Relaxed structures from a DFT study of the reaction N-GaEt2* + NH3 + NH3 → N-GaEt(NH2)* + C2H6 + NH3 (co-reactant's ligand exchange; following N-H* + GaEt3 → N-GaEt2* + C2H6; the grafted Ga is bonded to one N and one NH2 of the surface) on β-Si3N4(0001) with 6.0 NH2 and 6.0 NH per nm²

They can include metastable forms, forms that only their symmetry keeps from distorting, and reference structures, such as a clean host or a free molecule. Many lattices were held, and may come from another functional. Learned potentials proposed many of the starting structures, and made any amorphous part.

A slab (4 C, 1 Ga, 54 H, 69 N and 45 Si atoms), relaxed in r2SCAN+rVV10 with the first 60 atoms held:
173
Lattice="13.1581 0 0 -6.5791 11.3953 0 0 0 27.5" pbc="T T F"
H 10.907 0.976 6
H 6.859 1.361 6
H 1.971 1.461 6
H 4.328 4.775 6
H 0.28 5.159 6
H 8.55 5.26 6
H -2.251 8.573 6
H 6.859 8.958 6
H 1.971 9.058 6
H 4.546 1.866 6.36
H -0.657 2.727 6.36
H 9.268 3.005 6.359
H -2.033 5.664 6.36
H 5.922 6.525 6.36
H 2.69 6.803 6.359
H 4.546 9.463 6.36
H -0.657 10.323 6.36
H -3.89 10.602 6.359
N 8.772 0 7.197
Si 10.487 0.212 7.197
Si 7.731 1.378 7.197
Si 1.52 2.207 7.197
N -0.203 2.392 7.197
N 4.609 2.426 7.197
N 8.752 2.779 7.197
N 2.193 3.798 7.197
Si 3.908 4.011 7.197
Si 1.152 5.177 7.197
Si 8.099 6.006 7.197
N -1.97 6.225 7.197
N 6.376 6.19 7.197
N 2.173 6.577 7.197
N -4.386 7.597 7.197
Si -2.672 7.809 7.197
Si 7.731 8.975 7.197
Si 1.52 9.804 7.197
N -0.203 9.989 7.197
N 4.609 10.023 7.197
N -4.406 10.375 7.197
N 4.386 0 8.649
N 10.985 1.02 8.649
N 1.97 1.372 8.649
N 6.782 1.406 8.649
Si 5.059 1.591 8.649
Si -1.152 2.42 8.649
Si 9.251 3.586 8.649
N -2.193 3.798 8.649
N 4.406 4.818 8.649
N 0.203 5.205 8.649
N 8.549 5.171 8.649
Si -1.52 5.39 8.649
Si 5.427 6.218 8.649
Si 2.672 7.384 8.649
N 4.386 7.597 8.649
N -2.173 8.617 8.649
N 1.97 8.969 8.649
N 6.782 9.003 8.649
Si 5.059 9.188 8.649
Si -1.152 10.017 8.649
Si -3.908 11.183 8.649
Si 10.491 0.192 10.096
Si 7.738 1.384 10.09
Si 1.505 2.206 10.099
N -0.218 2.392 10.086
N 4.615 2.409 10.096
N 8.751 2.79 10.09
N 2.195 3.795 10.13
Si 3.915 3.997 10.101
Si 1.162 5.187 10.097
Si 8.088 6.01 10.102
N -1.959 6.217 10.091
N 6.362 6.191 10.094
N 2.185 6.585 10.088
N -4.375 7.599 10.138
Si -2.651 7.809 10.116
Si 7.742 8.985 10.101
Si 1.491 9.8 10.101
N -0.231 9.995 10.123
N 4.621 10.007 10.094
N -4.396 10.387 10.094
N 2.19 11.391 10.126
N 10.989 0.997 11.545
N 6.791 1.419 11.547
Si -1.181 2.409 11.531
Si 9.238 3.603 11.546
N 0.214 5.21 11.546
Si -1.504 5.371 11.537
Si 2.669 7.4 11.546
N 1.944 8.967 11.543
N 1.939 1.371 11.554
Si 5.067 1.576 11.55
N 10.951 3.794 11.614
N 4.425 4.785 11.56
N 8.52 5.171 11.557
Si 5.418 6.203 11.557
N 4.388 7.593 11.642
N -2.146 8.593 11.591
N 6.803 9.01 11.556
Si 5.082 9.179 11.554
Si -1.133 10.01 11.646
Si -3.911 11.195 11.556
N -2.196 11.392 11.659
N -0.192 2.449 12.907
N 8.767 2.715 12.933
N -2.023 6.206 12.922
N 6.421 6.22 12.942
N 2.195 6.486 12.909
N 4.588 10.042 12.939
N -4.396 10.309 12.934
Si 10.499 0.213 13.01
Si 7.769 1.334 12.961
Si 1.489 2.215 13.001
N 4.547 2.425 12.952
Si 3.889 4.013 13.017
Si 1.142 5.148 13.006
Si 8.115 6.004 13.022
Si -2.67 7.778 13.027
Si 7.73 8.95 13.02
Si 1.521 9.787 13.018
N -0.163 10.067 13.059
N 2.187 3.783 13.173
N -4.379 7.59 13.186
N 2.214 11.376 13.166
H 4.042 1.785 13.572
H 9.548 2.641 13.589
H -0.53 3.12 13.597
H -2.437 5.57 13.605
H 2.966 6.417 13.576
H 6.089 6.911 13.617
H 4.098 9.411 13.584
H -3.666 10.327 13.642
H 6.001 2.071 14.28
N 2.236 8.898 14.313
N 10.918 1.129 14.416
N 1.937 1.372 14.415
N 6.745 1.378 14.405
N 4.334 4.916 14.418
N 0.148 5.085 14.416
N 8.682 5.166 14.422
H 1.969 7.925 14.372
N 6.732 8.88 14.425
H 11.896 1.352 14.548
H 8.392 4.206 14.546
H 5.31 5.154 14.534
N -2.148 8.527 14.499
H 6.025 9.594 14.539
H 1.563 0.444 14.55
H -0.538 5.815 14.552
H -1.178 8.35 14.735
Ga -0.64 10.867 14.808
H 7.294 1.618 15.228
H 2.17 9.343 15.215
H -3.235 11.215 15.24
H 10.507 0.772 15.27
H 1.972 1.898 15.276
H 3.917 4.604 15.284
H 0.641 4.872 15.273
H 8.627 5.69 15.284
H -2.733 8.308 15.296
H 7.216 8.682 15.291
H 4.295 2.095 15.803
C -2.311 11.302 15.799
H 1.599 10.632 16.262
H 0.63 8.221 16.351
C 0.531 10.413 16.396
C 4.321 1.258 16.509
H -2.326 10.502 16.551
C 0.32 9.033 17.02
H 5.234 1.373 17.105
H 0.192 11.164 17.125
H 3.48 1.399 17.202
H -0.74 8.868 17.247
H 0.867 8.898 17.96

A slab (4 C, 1 Ga, 60 H, 71 N and 45 Si atoms), relaxed in r2SCAN+rVV10 with the first 60 atoms held:
181
Lattice="13.1581 0 0 -6.5791 11.3953 0 0 0 27.5" pbc="T T F"
H 10.907 0.976 6
H 6.859 1.361 6
H 1.971 1.461 6
H 4.328 4.775 6
H 0.28 5.159 6
H 8.55 5.26 6
H -2.251 8.573 6
H 6.859 8.958 6
H 1.971 9.058 6
H 4.546 1.866 6.36
H -0.657 2.727 6.36
H 9.268 3.005 6.359
H -2.033 5.664 6.36
H 5.922 6.525 6.36
H 2.69 6.803 6.359
H 4.546 9.463 6.36
H -0.657 10.323 6.36
H -3.89 10.602 6.359
N 8.772 0 7.197
Si 10.487 0.212 7.197
Si 7.731 1.378 7.197
Si 1.52 2.207 7.197
N -0.203 2.392 7.197
N 4.609 2.426 7.197
N 8.752 2.779 7.197
N 2.193 3.798 7.197
Si 3.908 4.011 7.197
Si 1.152 5.177 7.197
Si 8.099 6.006 7.197
N -1.97 6.225 7.197
N 6.376 6.19 7.197
N 2.173 6.577 7.197
N -4.386 7.597 7.197
Si -2.672 7.809 7.197
Si 7.731 8.975 7.197
Si 1.52 9.804 7.197
N -0.203 9.989 7.197
N 4.609 10.023 7.197
N -4.406 10.375 7.197
N 4.386 0 8.649
N 10.985 1.02 8.649
N 1.97 1.372 8.649
N 6.782 1.406 8.649
Si 5.059 1.591 8.649
Si -1.152 2.42 8.649
Si 9.251 3.586 8.649
N -2.193 3.798 8.649
N 4.406 4.818 8.649
N 0.203 5.205 8.649
N 8.549 5.171 8.649
Si -1.52 5.39 8.649
Si 5.427 6.218 8.649
Si 2.672 7.384 8.649
N 4.386 7.597 8.649
N -2.173 8.617 8.649
N 1.97 8.969 8.649
N 6.782 9.003 8.649
Si 5.059 9.188 8.649
Si -1.152 10.017 8.649
Si -3.908 11.183 8.649
Si 10.49 0.196 10.098
Si 7.74 1.385 10.087
Si 1.504 2.209 10.098
N -0.221 2.392 10.095
N 4.614 2.419 10.088
N 8.761 2.788 10.096
N 2.19 3.8 10.134
Si 3.911 4.001 10.099
Si 1.158 5.195 10.102
Si 8.089 6.005 10.103
N -1.963 6.209 10.097
N 6.362 6.189 10.095
N 2.184 6.592 10.1
N -4.379 7.592 10.131
Si -2.655 7.806 10.11
Si 7.743 8.979 10.096
Si 1.497 9.798 10.114
N -0.223 9.992 10.098
N 4.624 10.009 10.096
N -4.407 10.387 10.09
N 2.193 11.393 10.128
N 6.793 1.431 11.536
Si 5.066 1.576 11.534
Si 5.086 9.172 11.543
Si -3.905 11.194 11.543
N 4.377 0.005 11.619
N 10.993 0.992 11.553
N 1.947 1.373 11.553
Si -1.169 2.402 11.552
Si 9.234 3.591 11.563
N 4.418 4.796 11.556
N 0.211 5.217 11.557
N 8.521 5.162 11.56
Si -1.512 5.375 11.555
Si 5.419 6.203 11.555
Si 2.664 7.415 11.562
N -2.169 8.609 11.565
N 1.971 8.985 11.57
N 6.805 9.001 11.553
Si -1.124 10.018 11.615
N 10.954 3.786 11.652
N 4.39 7.591 11.653
N -0.162 2.431 12.933
N 4.536 2.434 12.934
N -2.037 6.222 12.941
N 6.421 6.214 12.943
N 2.18 6.523 12.943
N 4.607 10.044 12.932
N -4.397 10.318 12.934
Si 10.493 0.205 13.013
Si 7.759 1.31 12.961
Si 1.528 2.217 13
N 8.735 2.71 12.962
Si 3.894 4.027 13.013
Si 1.145 5.165 13.016
Si 8.116 6.002 13.02
Si -2.672 7.81 13.011
Si 7.737 8.949 13.011
Si 1.436 9.81 13.04
N -0.193 10.085 12.99
N 2.192 3.798 13.178
N 8.776 7.585 13.177
N 2.219 11.369 13.18
H 4.009 1.807 13.548
H 9.519 2.632 13.614
H -0.492 3.127 13.604
H -2.489 5.586 13.6
H 2.937 6.464 13.626
H 6.075 6.887 13.626
H -3.641 10.276 13.615
H 4.361 9.397 13.67
H 6.221 0.302 14.132
H 5.879 1.921 14.114
H -1.249 9.172 14.181
N 6.632 1.248 14.338
N 10.964 1.111 14.399
N 2.075 1.372 14.423
N 4.349 4.913 14.427
N 0.139 5.085 14.42
N 8.678 5.17 14.428
N -2.135 8.677 14.412
N 6.75 8.904 14.441
H 1.726 0.423 14.501
H 11.943 1.35 14.482
H 5.335 5.115 14.531
H -0.56 5.81 14.514
H 1.588 8.033 14.548
H 8.384 4.212 14.561
N 1.814 9.024 14.563
H 6.194 9.73 14.623
H 2.761 9.111 14.915
H -1.994 8.059 15.206
H 10.572 0.8 15.276
H 1.873 1.899 15.266
H 3.97 4.526 15.282
H 0.64 4.933 15.285
H 8.623 5.703 15.286
H 7.284 8.649 15.263
H -2.879 9.976 15.741
H 0.591 10.155 15.876
H 3.486 0.179 16.013
H 9.363 2.268 16.116
Ga 6.977 1.35 16.295
H 4.536 2.156 16.443
N -2.811 10.705 16.462
H -0.902 10.587 16.588
N 0.128 10.739 16.598
H 3.027 11.149 16.779
C 8.8 1.791 16.925
H 5.647 3.381 17.025
C 5.423 2.307 17.072
H -3.491 10.511 17.19
C 9.574 0.594 17.485
H 0.48 10.426 17.497
H 10.61 0.843 17.744
H 8.697 2.556 17.704
H 9.108 0.208 18.399
C 5.137 1.896 18.517
H 4.868 0.836 18.579
H 4.315 2.463 18.968
H 6.014 2.046 19.157

A slab (4 C, 1 Ga, 60 H, 71 N and 45 Si atoms), relaxed in r2SCAN+rVV10 with the first 60 atoms held:
181
Lattice="13.1581 0 0 -6.5791 11.3953 0 0 0 27.5" pbc="T T F"
H 10.907 0.976 6
H 6.859 1.361 6
H 1.971 1.461 6
H 4.328 4.775 6
H 0.28 5.159 6
H 8.55 5.26 6
H -2.251 8.573 6
H 6.859 8.958 6
H 1.971 9.058 6
H 4.546 1.866 6.36
H -0.657 2.727 6.36
H 9.268 3.005 6.359
H -2.033 5.664 6.36
H 5.922 6.525 6.36
H 2.69 6.803 6.359
H 4.546 9.463 6.36
H -0.657 10.323 6.36
H -3.89 10.602 6.359
N 8.772 0 7.197
Si 10.487 0.212 7.197
Si 7.731 1.378 7.197
Si 1.52 2.207 7.197
N -0.203 2.392 7.197
N 4.609 2.426 7.197
N 8.752 2.779 7.197
N 2.193 3.798 7.197
Si 3.908 4.011 7.197
Si 1.152 5.177 7.197
Si 8.099 6.006 7.197
N -1.97 6.225 7.197
N 6.376 6.19 7.197
N 2.173 6.577 7.197
N -4.386 7.597 7.197
Si -2.672 7.809 7.197
Si 7.731 8.975 7.197
Si 1.52 9.804 7.197
N -0.203 9.989 7.197
N 4.609 10.023 7.197
N -4.406 10.375 7.197
N 4.386 0 8.649
N 10.985 1.02 8.649
N 1.97 1.372 8.649
N 6.782 1.406 8.649
Si 5.059 1.591 8.649
Si -1.152 2.42 8.649
Si 9.251 3.586 8.649
N -2.193 3.798 8.649
N 4.406 4.818 8.649
N 0.203 5.205 8.649
N 8.549 5.171 8.649
Si -1.52 5.39 8.649
Si 5.427 6.218 8.649
Si 2.672 7.384 8.649
N 4.386 7.597 8.649
N -2.173 8.617 8.649
N 1.97 8.969 8.649
N 6.782 9.003 8.649
Si 5.059 9.188 8.649
Si -1.152 10.017 8.649
Si -3.908 11.183 8.649
N 8.774 0 10.124
Si 10.493 0.196 10.099
Si 7.742 1.387 10.086
Si 1.503 2.206 10.1
N -0.222 2.394 10.099
N 4.608 2.417 10.084
N 8.76 2.792 10.099
N 2.189 3.797 10.14
Si 3.909 4.003 10.098
Si 1.155 5.191 10.103
Si 8.089 6.005 10.104
N -1.965 6.21 10.099
N 6.364 6.188 10.094
N 2.185 6.583 10.093
N -4.382 7.595 10.136
Si -2.657 7.807 10.11
Si 7.739 8.983 10.101
Si 1.5 9.801 10.104
N -0.221 9.993 10.098
N 4.626 10.011 10.095
N -4.402 10.388 10.092
N 6.79 1.429 11.529
Si 5.065 1.576 11.525
Si 2.672 7.406 11.55
N 1.982 8.976 11.541
Si -3.901 11.188 11.549
N 10.992 0.998 11.555
N 1.949 1.369 11.558
Si -1.173 2.407 11.557
Si 9.226 3.593 11.572
N 4.419 4.798 11.553
N 0.206 5.212 11.557
N 8.524 5.169 11.565
Si -1.516 5.382 11.561
Si 5.422 6.208 11.555
N 4.393 7.592 11.645
N -2.169 8.611 11.565
N 6.8 9.014 11.558
Si 5.079 9.18 11.555
Si -1.113 10.007 11.617
N -2.192 11.394 11.641
N 10.948 3.791 11.666
N -0.17 2.425 12.945
N 4.519 2.437 12.919
N -2.031 6.241 12.948
N 6.424 6.222 12.94
N 2.179 6.517 12.925
N 4.589 10.037 12.949
N -4.396 10.317 12.942
Si 10.487 0.204 13.01
Si 7.753 1.302 12.96
Si 1.52 2.219 13
N 8.712 2.713 12.972
Si 3.889 4.038 13.011
Si 1.14 5.169 13.016
Si 8.116 6.011 13.024
Si -2.677 7.826 13.017
Si 7.725 8.953 13.021
Si 1.479 9.781 13.013
N -0.166 10.037 12.991
N 2.187 3.798 13.189
N -4.38 7.596 13.189
N 2.213 11.364 13.153
H 3.965 1.813 13.507
H 9.494 2.633 13.627
H -0.498 3.126 13.613
H -2.479 5.607 13.612
H 2.922 6.497 13.623
H 6.084 6.907 13.618
H 4.095 9.404 13.586
H -3.623 10.228 13.601
H 6.243 0.121 13.866
H 5.802 1.769 14.004
N 6.551 1.096 14.25
H -1.19 9.078 14.218
H 1.691 0.396 14.428
N 10.892 1.13 14.415
N 2.047 1.351 14.434
N 4.357 4.918 14.415
N 0.134 5.102 14.421
N 8.677 5.175 14.431
N -2.15 8.736 14.411
N 6.728 8.884 14.428
N 2.167 8.97 14.393
H 5.34 5.135 14.521
H -0.556 5.839 14.502
H 6.014 9.594 14.531
H 11.865 1.36 14.562
H 8.369 4.22 14.552
H 1.837 8.042 14.618
H 2.215 9.558 15.216
H 10.447 0.81 15.266
H 1.712 1.833 15.264
H 3.95 4.589 15.279
H 0.637 4.969 15.289
H 8.593 5.702 15.291
H -2.187 8.185 15.264
H 7.224 8.707 15.292
H 3.747 0.662 15.439
H -2.104 10.584 15.37
N 4.439 0.066 15.918
Ga 6.354 0.84 16.188
H 2.193 3.825 16.268
H 0.597 9.911 16.3
H 5.46 3.121 16.839
H 7.201 3.127 16.804
H -2.53 11.207 16.822
N 0.5 10.695 16.936
C 6.339 2.547 17.159
C 2.303 3.926 17.353
H 3.152 4.592 17.536
H 1.357 10.779 17.468
H 3.41 2.083 17.63
H 1.409 4.427 17.734
H 1.661 1.905 17.849
C 2.511 2.572 18.017
C 6.38 2.417 18.682
H 7.271 1.875 19.011
H 5.518 1.865 19.069
H 2.638 2.673 19.097
H 6.391 3.393 19.181

A slab (4 C, 1 Ga, 60 H, 71 N and 45 Si atoms), relaxed in r2SCAN+rVV10 with the first 60 atoms held:
181
Lattice="13.1581 0 0 -6.5791 11.3953 0 0 0 27.5" pbc="T T F"
H 10.907 0.976 6
H 6.859 1.361 6
H 1.971 1.461 6
H 4.328 4.775 6
H 0.28 5.159 6
H 8.55 5.26 6
H -2.251 8.573 6
H 6.859 8.958 6
H 1.971 9.058 6
H 4.546 1.866 6.36
H -0.657 2.727 6.36
H 9.268 3.005 6.359
H -2.033 5.664 6.36
H 5.922 6.525 6.36
H 2.69 6.803 6.359
H 4.546 9.463 6.36
H -0.657 10.323 6.36
H -3.89 10.602 6.359
N 8.772 0 7.197
Si 10.487 0.212 7.197
Si 7.731 1.378 7.197
Si 1.52 2.207 7.197
N -0.203 2.392 7.197
N 4.609 2.426 7.197
N 8.752 2.779 7.197
N 2.193 3.798 7.197
Si 3.908 4.011 7.197
Si 1.152 5.177 7.197
Si 8.099 6.006 7.197
N -1.97 6.225 7.197
N 6.376 6.19 7.197
N 2.173 6.577 7.197
N -4.386 7.597 7.197
Si -2.672 7.809 7.197
Si 7.731 8.975 7.197
Si 1.52 9.804 7.197
N -0.203 9.989 7.197
N 4.609 10.023 7.197
N -4.406 10.375 7.197
N 4.386 0 8.649
N 10.985 1.02 8.649
N 1.97 1.372 8.649
N 6.782 1.406 8.649
Si 5.059 1.591 8.649
Si -1.152 2.42 8.649
Si 9.251 3.586 8.649
N -2.193 3.798 8.649
N 4.406 4.818 8.649
N 0.203 5.205 8.649
N 8.549 5.171 8.649
Si -1.52 5.39 8.649
Si 5.427 6.218 8.649
Si 2.672 7.384 8.649
N 4.386 7.597 8.649
N -2.173 8.617 8.649
N 1.97 8.969 8.649
N 6.782 9.003 8.649
Si 5.059 9.188 8.649
Si -1.152 10.017 8.649
Si -3.908 11.183 8.649
Si 10.491 0.194 10.1
Si 7.738 1.384 10.091
Si 1.504 2.205 10.099
N -0.219 2.392 10.086
N 4.614 2.409 10.095
N 8.753 2.789 10.089
N 2.194 3.795 10.131
Si 3.914 3.996 10.1
Si 1.161 5.186 10.097
Si 8.089 6.01 10.102
N -1.959 6.218 10.09
N 6.363 6.19 10.094
N 2.185 6.583 10.086
N -4.375 7.599 10.139
Si -2.65 7.811 10.118
Si 7.742 8.985 10.1
Si 1.49 9.8 10.102
N -0.232 9.995 10.127
N 4.621 10.007 10.093
N -4.397 10.388 10.095
N 2.191 11.391 10.126
N 6.793 1.421 11.547
Si 5.068 1.576 11.55
Si -1.18 2.41 11.53
Si 9.241 3.602 11.543
N 0.214 5.216 11.547
Si -1.505 5.373 11.536
Si 2.668 7.398 11.542
N 1.94 8.963 11.544
Si 5.079 9.174 11.55
N 10.995 0.995 11.553
N 1.933 1.369 11.556
N 10.953 3.795 11.609
N 4.423 4.784 11.559
N 8.519 5.168 11.557
Si 5.417 6.199 11.555
N 4.387 7.588 11.636
N -2.145 8.592 11.594
N 6.8 9.008 11.554
Si -3.912 11.195 11.557
Si -1.134 10.014 11.654
N -2.198 11.394 11.658
N 4.538 2.425 12.947
N -0.19 2.469 12.908
N 8.776 2.709 12.925
N -2.031 6.203 12.922
N 6.418 6.218 12.941
N 2.202 6.485 12.91
N 4.57 10.024 12.932
N -4.395 10.304 12.933
Si 10.5 0.205 13.018
Si 7.767 1.336 12.968
Si 1.49 2.218 13.001
Si 3.887 4.012 13.016
Si 1.143 5.152 13.006
Si 8.111 5.997 13.023
Si -2.675 7.776 13.029
Si 7.729 8.947 13.016
Si 1.514 9.791 13.013
N -0.168 10.077 13.071
N 2.186 3.786 13.177
N 8.774 7.584 13.188
N 2.214 11.374 13.16
H 4.043 1.785 13.573
H 9.525 2.68 13.615
H -0.516 3.159 13.585
H -2.441 5.566 13.604
H 2.976 6.409 13.572
H 6.082 6.902 13.62
H 4.085 9.392 13.575
H -3.66 10.309 13.637
H 6.003 2.082 14.256
H 1.917 7.907 14.316
N 2.19 8.884 14.33
N 1.938 1.37 14.413
N 6.756 1.405 14.408
H 11.95 1.368 14.401
N 4.334 4.915 14.419
N 0.145 5.101 14.415
N 8.665 5.155 14.431
N 6.728 8.894 14.428
H 1.572 0.437 14.539
N 10.987 1.046 14.456
H 5.315 5.134 14.537
H -0.541 5.834 14.534
N -2.171 8.534 14.498
H 6.057 9.645 14.531
H 8.331 4.211 14.581
H -1.184 8.446 14.708
Ga -0.599 10.935 14.825
H 10.917 0.399 15.248
H 7.339 1.724 15.2
H 1.933 9.299 15.214
H -3.203 11.231 15.231
H 1.957 1.891 15.278
H 3.922 4.584 15.282
H 0.638 4.907 15.277
H 8.593 5.704 15.279
H -2.722 8.277 15.307
H 7.25 8.743 15.283
H 9.638 2.031 15.813
H 4.296 2.112 15.81
C -2.288 11.321 15.806
H 3.973 9.305 15.858
H 1.641 10.666 16.263
N 8.843 2.292 16.405
H 0.613 8.265 16.444
C 0.572 10.466 16.417
C 4.33 1.276 16.518
N 4.313 9.959 16.562
H -2.311 10.517 16.554
H 9.061 3.197 16.809
H 5.173 9.568 16.933
H 5.243 1.405 17.11
C 0.33 9.11 17.084
H 0.252 11.25 17.12
H 3.486 1.41 17.21
H 8.824 1.626 17.172
H -0.733 8.979 17.318
H 3.636 9.937 17.318
H 0.874 8.988 18.03

A slab (4 C, 1 Ga, 60 H, 71 N and 45 Si atoms), relaxed in r2SCAN+rVV10 with the first 60 atoms held:
181
Lattice="13.1581 0 0 -6.5791 11.3953 0 0 0 27.5" pbc="T T F"
H 10.907 0.976 6
H 6.859 1.361 6
H 1.971 1.461 6
H 4.328 4.775 6
H 0.28 5.159 6
H 8.55 5.26 6
H -2.251 8.573 6
H 6.859 8.958 6
H 1.971 9.058 6
H 4.546 1.866 6.36
H -0.657 2.727 6.36
H 9.268 3.005 6.359
H -2.033 5.664 6.36
H 5.922 6.525 6.36
H 2.69 6.803 6.359
H 4.546 9.463 6.36
H -0.657 10.323 6.36
H -3.89 10.602 6.359
N 8.772 0 7.197
Si 10.487 0.212 7.197
Si 7.731 1.378 7.197
Si 1.52 2.207 7.197
N -0.203 2.392 7.197
N 4.609 2.426 7.197
N 8.752 2.779 7.197
N 2.193 3.798 7.197
Si 3.908 4.011 7.197
Si 1.152 5.177 7.197
Si 8.099 6.006 7.197
N -1.97 6.225 7.197
N 6.376 6.19 7.197
N 2.173 6.577 7.197
N -4.386 7.597 7.197
Si -2.672 7.809 7.197
Si 7.731 8.975 7.197
Si 1.52 9.804 7.197
N -0.203 9.989 7.197
N 4.609 10.023 7.197
N -4.406 10.375 7.197
N 4.386 0 8.649
N 10.985 1.02 8.649
N 1.97 1.372 8.649
N 6.782 1.406 8.649
Si 5.059 1.591 8.649
Si -1.152 2.42 8.649
Si 9.251 3.586 8.649
N -2.193 3.798 8.649
N 4.406 4.818 8.649
N 0.203 5.205 8.649
N 8.549 5.171 8.649
Si -1.52 5.39 8.649
Si 5.427 6.218 8.649
Si 2.672 7.384 8.649
N 4.386 7.597 8.649
N -2.173 8.617 8.649
N 1.97 8.969 8.649
N 6.782 9.003 8.649
Si 5.059 9.188 8.649
Si -1.152 10.017 8.649
Si -3.908 11.183 8.649
Si 10.492 0.193 10.099
Si 7.738 1.384 10.091
Si 1.504 2.205 10.099
N -0.219 2.393 10.085
N 4.614 2.409 10.094
N 8.753 2.789 10.089
N 2.193 3.795 10.129
Si 3.912 3.995 10.099
Si 1.161 5.187 10.097
Si 8.09 6.011 10.101
N -1.959 6.218 10.091
N 6.363 6.189 10.093
N 2.186 6.583 10.087
N -4.376 7.6 10.139
Si -2.65 7.811 10.119
Si 7.741 8.986 10.103
Si 1.49 9.8 10.101
N -0.232 9.993 10.127
N 4.621 10.006 10.095
N -4.397 10.388 10.093
N 2.191 11.39 10.126
N 6.793 1.421 11.547
Si 5.069 1.576 11.549
Si -1.18 2.412 11.53
Si 9.24 3.602 11.544
N 0.215 5.217 11.548
Si -1.505 5.375 11.537
Si 5.416 6.197 11.549
Si 2.668 7.398 11.543
N 1.943 8.963 11.544
N 10.995 0.995 11.551
N 1.936 1.372 11.555
N 10.953 3.797 11.612
N 4.42 4.784 11.557
N 8.52 5.169 11.556
N 4.389 7.588 11.642
N -2.147 8.592 11.595
N 6.803 9.011 11.56
Si 5.083 9.175 11.554
Si -3.911 11.196 11.554
Si -1.135 10.012 11.654
N -2.197 11.394 11.656
N 4.54 2.425 12.946
N -0.189 2.468 12.905
N 8.772 2.711 12.926
N -2.026 6.209 12.924
N 6.419 6.204 12.936
N 2.201 6.486 12.911
N 4.564 10.023 12.94
N -4.399 10.308 12.924
Si 10.499 0.211 13.017
Si 7.765 1.336 12.969
Si 1.49 2.215 13.003
Si 3.887 4.011 13.014
Si 1.142 5.151 13.008
Si 8.116 5.996 13.023
Si -2.677 7.781 13.035
Si 7.734 8.952 13.03
Si 1.513 9.793 13.011
N -0.167 10.074 13.069
N 2.187 3.785 13.179
N 8.771 7.582 13.19
N 2.213 11.375 13.159
H 4.047 1.784 13.573
H 9.525 2.676 13.612
H -0.518 3.15 13.588
H -2.431 5.57 13.608
H 2.974 6.413 13.575
H 6.044 6.854 13.621
H 4.029 9.396 13.551
H -3.696 10.357 13.658
H 6.001 2.071 14.263
H 1.922 7.916 14.326
N 2.201 8.891 14.329
N 10.976 1.068 14.446
N 1.93 1.365 14.416
N 6.755 1.395 14.41
H 11.948 1.362 14.413
N 4.342 4.91 14.422
N 0.146 5.1 14.417
N 8.664 5.159 14.432
H -0.538 5.835 14.54
N -2.182 8.532 14.506
N 6.804 8.995 14.472
H 5.932 9.505 14.481
H 1.542 0.443 14.558
H 8.342 4.216 14.606
H 5.332 5.071 14.555
H -1.215 8.409 14.776
Ga -0.607 10.921 14.823
H 7.336 1.71 15.206
H 6.884 8.28 15.175
H 1.951 9.318 15.21
H -3.214 11.228 15.249
H 10.855 0.452 15.256
H 1.967 1.893 15.276
H 3.913 4.575 15.275
H 0.637 4.897 15.278
H 8.677 5.713 15.277
H -2.796 8.386 15.296
H 4.291 2.112 15.798
H 9.632 2.084 15.828
C -2.29 11.321 15.809
H 3.965 9.428 15.915
H 1.624 10.639 16.29
N 8.826 2.272 16.431
H 0.605 8.234 16.415
C 0.553 10.435 16.42
C 4.336 1.282 16.511
N 4.299 10.104 16.601
H -2.307 10.525 16.566
H 5.285 9.916 16.754
H 9.011 3.145 16.914
H 5.257 1.415 17.089
H 8.827 1.54 17.136
C 0.308 9.068 17.063
H 0.22 11.205 17.131
H 3.501 1.418 17.214
H -0.757 8.927 17.282
H 3.818 9.896 17.47
H 0.841 8.935 18.014
